{"compound": "Co2CrGaO6", "space_group": "#146", "system": "-0.8% equibiaxial strain in (0001)", "method": "vdW-DF-C09", "net moment [μB per atom]": 0.30}
{"compound": "WOs2Ni", "space_group": "#123", "system": "constrained to the WFe2Ni lattice", "method": "PBEsol", "transverse speed of sound in a polycrystal [km/s]": 3.674, "elastic Debye temperature [K]": 542.9}
{"compound": "K2BaSiSe4", "space_group": "#121", "method": "SG4", "energy of formation [eV per atom]": -1.11}
{"compound": "Cd3HgS4", "space_group": "#38", "method": "mBJ", "median energy of the optical transitions [eV]": 6.888}
{"compound": "Nb3Cr3C2N4", "space_group": "#156", "method": "WC", "remark": "doubtful: it includes the strain energy of another functional's geometry", "energy of formation [eV per atom]": -0.60}
{"compound": "TaNb2WC4", "space_group": "#160", "system": "constrained to the ZrNb2WC4 lattice", "method": "PBEsol", "computed band gap [eV]": 0.00}
{"compound": "Co2NiGe3", "space_group": "#123", "method": "PET-OMat-S (machine-learned potential)", "volume [Å³ per atom]": 12.7}
{"compound": "In3AsS3", "space_group": "Cm", "method": "sX-LDA", "computed smallest direct gap [eV]": 0.848, "median energy of the optical transitions [eV]": 5.106}